Simulation summary

| compound | space group | functional | remark | result |
|---|---|---|---|---|
| monoclinic LaRhZn11 | C2/m, #12 | r2SCAN | - | ε1 at 633 nm -5.6; absorptive part ε2 of the complex permittivity for 633 nm light 23 |
| triclinic C20H26CdN4O12S2 | P-1, #2 | r2SCAN+rVV10 | - | ⟨V_Bader⟩(N) 13.7 Å³; ⟨V_Bader⟩(H) 4.0 Å³; ⟨V_Bader⟩(Cd) 14.9 Å³; ⟨V_Bader⟩(C) 10.0 Å³; ⟨V_Bader⟩(O) 17.2 Å³; ⟨V_Bader⟩(S) 3.6 Å³ |
| hexagonal niobium arsenide | P63/mmc, #194 | r2SCAN | - | small-sphere absorption in water over the 400–700 nm range 14 μm²/μm³; small-sphere absorption in water over the 700–1350 nm range 4.1 μm²/μm³ |
| tetragonal Ti2MoSi2 | P4/mbm, #127 | r2SCAN | - | elastic shear modulus 116 GPa; elastic modulus (E) 288 GPa; Poisson coefficient 0.24; crystal density 5.58 g/cm3; modulus of hydrostatic compression 179 GPa; universal anisotropy factor AU 0.25 |
| monoclinic Na3Sm2TmSe6 | C2/m, #12 | HSE06 | 4f levels left out | calculated smallest direct gap 3.05 eV |
| rhombohedral HgGa2Se2 | R-3m, #166 | r2SCAN+rVV10 | - | elastic shear modulus 14.3 GPa; elastic modulus (E) 36.3 GPa; Poisson coefficient 0.27; crystal density 6.28 g/cm3; modulus of hydrostatic compression 23.3 GPa; universal anisotropy factor AU 4.0 |
| rhombohedral Y3CrO6 | R-3, #148 | r2SCAN+U | - | compression modulus 161 GPa |
| C25H28N2O12S2 | P1 | r2SCAN+rVV10 | - | electron effective mass m* 17.00 m_0 |